PBEsol+DMFT predicts that Ru<sub>2</sub>Ge<sub>3</sub> (I4/mmm, no. 139) has a calculated bandgap of 0.0 eV. Experiment gives Ru2Ge3 (high-temperature, P-4c2) a band gap of 0.34 eV (thermal gap).
hybrid DFT (HSE06) gives the (100) Rh<sub>3</sub>BSn surface (I4/mcm, no. 140) (thickness t = 8.6 Å) a calculated bandgap of 0.0 eV.
hybrid DFT (HSE06) predicts that the (010) MgCu<sub>2</sub>SiSSe<sub>3</sub> surface (Cm, no. 8) (thickness t = 11.9 Å) has a calculated bandgap of 2.6 eV.
HSE12s predicts that the (110) TaTcIrAl surface (F-43m, no. 216) (thickness t = 10.9 Å) has a calculated bandgap of 0.0 eV.
DFT (LDA) gives a freestanding sheet of WMoSSe<sub>3</sub> (Pm, no. 6) (2-layer) a calculated bandgap of 1.1 eV.
hybrid DFT (HSE06) predicts that the (100) La<sub>2</sub>Ru<sub>2</sub>Al surface (Immm, no. 71) (thickness t = 6.0 Å) has a calculated bandgap of 0.0 eV.
DFT-PBEsol gives the (100) surface of LaGa2Al4 (Cmmm) (4.2 Å film) a calculated bandgap of 0.0 eV.
hybrid DFT (HSE06) gives the (101) Sc<sub>3</sub>Ru<sub>2</sub>Al surface (P4/mmm, no. 123) (thickness t = 12.3 Å) a calculated bandgap of 0.0 eV.
WC predicts that the (001) PdHg surface (P2<sub>1</sub>3, no. 198) (thickness t = 5.2 Å) has a calculated bandgap of 0.0 eV.
hybrid DFT (HSE06) predicts that CsVSe<sub>2</sub> (C2/c, no. 15) has a calculated bandgap of 0.9 eV.
DFT (LDA) gives the (100) surface of Sr2AlBiO6 (I4/m) (8.3 Å film) a calculated bandgap of 0.2 eV.
hybrid DFT (HSE06) predicts that the (100) Ti<sub>6</sub>Ni<sub>2</sub>N surface (C2/m, no. 12) (thickness t = 5.0 Å) has a calculated bandgap of 0.0 eV.
hybrid DFT (HSE06) predicts that the (010) Cs<sub>2</sub>OsO<sub>2</sub>F<sub>4</sub> surface (C2/m, no. 12) (thickness t = 6.3 Å) has a calculated bandgap of 3.2 eV.
hybrid DFT (HSE06) gives the (100) Ti<sub>3</sub>CN<sub>2</sub> surface (P4/nmm, no. 129) (thickness t = 9.0 Å) a calculated bandgap of 0.0 eV.
r2SCAN0 predicts that chalcopyrite BeSiAs2 (I-42d) has a calculated bandgap of 2.5 eV.
DFT (r2SCAN) predicts that the (001) surface of FeCo4Ni7 (P-1) (6.0 Å film) has a calculated bandgap of 0.0 eV.